Calculated properties

1. SrTiO3 in the perovskite structure with 1 La and 1 Al substituting for Sr and Ti, respectively, per 4 f.u., lowest arrangement found, (001) film at -2% biaxial strain, space group P2, pseudocubic axes a ≤ b: DFT (PBEsol) (remark: not checked against measurements; for one orientation of the dopants; omits the quantum motion that keeps real SrTiO3 non-polar; includes local shifts around the defects) avg. Ti polar shift ∥ a 0.000 Å, average polar displacement of Ti along b 0.000 Å, site-averaged Ti polar displacement δc 0.006 Å, polarization P from ionic displacements and formal charges 0.4 μC cm⁻²
2. TiO2 in the rutile structure, (111) film clamped to the lattice of RuO2, space group Cm, the ideal rutile cell's axes a ≤ b: DFT (PBEsol) (remark: not checked against measurements; its symmetry isn't settled; undoped rutile TiO2 comes out much too soft) avg. Ti polar shift ∥ a 0.000 Å, average polar displacement of Ti along b 0.000 Å, site-averaged Ti polar displacement δc 0.001 Å, polarization P from ionic displacements and formal charges 0.1 μC cm⁻²
3. rutile TiO2 with 1 Ti replaced by Pb and 2 O by F in a supercell of 8 formula units, lowest arrangement found, stress-free, space group Imm2, the ideal rutile cell's axes a ≤ b: DFT-LDA (remark: not checked against measurements; undoped rutile TiO2 comes out much too soft; includes local shifts around the defects) avg. Ti polar shift ∥ a 0.015 Å, average polar displacement of Ti along b 0.015 Å, site-averaged Ti polar displacement δc 0.000 Å, polarization P from ionic displacements and formal charges 4.4 μC cm⁻²
4. anatase TiO2 with 1 Mg for Ti and 2 Ta for Ti in 8 formula units, lowest arrangement found, stress-free, space group Cm, the ideal anatase cell's axes a ≤ b: DFT-LDA (remark: not checked against measurements; includes local shifts around the defects) avg. Ti polar shift ∥ a 0.000 Å, average polar displacement of Ti along b 0.012 Å, site-averaged Ti polar displacement δc 0.028 Å, polarization P from ionic displacements and formal charges 2.5 μC cm⁻²